Compound & Symmetry & Functional & Result \\
\hline
CuAlCr$_{4}$S$_{8}$ & F$\bar{4}$3m & r²SCAN + spin-orbit coupling & magnetic anisotropy constant K -0.050 MJ/m³; magnetocrystalline energy -0.019 meV per magnetic atom \\
Na$_{4}$Mn$_{3}$ZrSe$_{8}$ & R$\bar{3}$m & r²SCAN + spin-orbit coupling & magnetic anisotropy constant K -0.37 MJ/m³; magnetocrystalline energy -0.27 meV per magnetic atom; spin magnetisation 0.43 T \\
Zn$_{2}$MnN$_{3}$ & Cmc2$_{1}$ & r²SCAN + spin-orbit coupling & magnetic anisotropy constant K 0.16 MJ/m³; magnetocrystalline energy 0.067 meV per magnetic atom \\
KScVCl$_{6}$ & P$\bar{3}$1c & r²SCAN + spin-orbit coupling & magnetic anisotropy constant K 0.0028 MJ/m³; magnetocrystalline energy 0.0043 meV per magnetic atom; spin magnetisation 0.14 T \\